DFT results

Q: What does r2SCAN+rVV10 give for RbPmTe$_4$ [P4/nbm]?
A: The electron mass (in the ab plane) is 0.38 m_e and the electron mass (along c) is 5.1 m_e.

Task: estimate the r2SCAN+rVV10 result for LaIn$_2$AlSe$_6$ [C2/c].
Answer: electron mass (at 12° from [101]) 0.39 m_e, electron mass (along b) 0.58 m_e and electron mass (at 22° from [10−1]) 1.1 m_e

Q: What does DFT (r2SCAN) give for K$_2$HfTiO$_5$ [Cmc2$_1$]?
A: The electron mass (along b) is 6.1 m_e and the electron mass (along a) is 7.6 m_e.

Task: estimate the r2SCAN+rVV10 result for CdAsSe$_2$Cl [C2/m].
Answer: electron mass (along b) 0.14 m_e, electron mass (at 2° from c) 0.63 m_e and electron mass (at 2° from the normal to the bc plane) 2.2 m_e

Q: What does r2SCAN+U give for FeSeO$_4$ [Pmn2$_1$]?
A: The electron mass (along b) is 0.44 m_e, the electron mass (along c) is 0.45 m_e and the electron mass (along a) is 0.54 m_e.

Task: estimate the r2SCAN+U result for AgVP$_2$O$_7$ [P2$_1$/c].
Answer: electron mass (at 18° from the normal to the bc plane) 18 m_e and electron mass (along b) 35 m_e

Task: estimate the r2SCAN+rVV10 result for FrRbH2Cl4 [I422].
Answer: electron mass (in the ab plane) 0.43 m_e and electron mass (along c) 0.40 m_e

Q: What does r2SCAN+rVV10 give for BaIn$_2$P$_2$ [R-3m]?
A: The electron mass (in the ab plane) is 0.23 m_e and the electron mass (along c) is 0.19 m_e.